Within r2SCAN, the (111) face of Pt2CoAl (P4/mmm) is found to have a work function φ of 4.95 eV.

In the lab, Mo2N (phase not stated) shows a work function of 5.33 eV. The (10-10) face of Mo2N (P6_3/mmc) was studied in r2SCAN, where its work function φ equals 4.67 eV.